optB88-vdW predicts that hexagonal LaIrZn [P-62m] has a near-Fermi-level density of states (DOS, window half-width ≈ 0.4 eV) of 0.491 states/eV per atom.
hybrid DFT (HSE06) gives the monoclinic PtPd<sub>5</sub>(010) surface [C2/m] (film 16.5 angstroms in thickness) an E<sub>vac</sub> − E<sub>F</sub> of 5.02 eV.